Simulation summary

* rhombohedral AlLaO3, (Mg_Al + Sr_La) complex, charge 0, atom: Sr with 12 O at 2.58 to 2.89 Å and 2 Al at 3.24 to 3.25 Å, part of the defect: HSE06 ΔSCF on r²SCAN geometries (remark: such values missed their lab check, which had only other elements) core-level Sr 3d binding-energy shift (relative to Sr on La's site at charge -1) 0.44 eV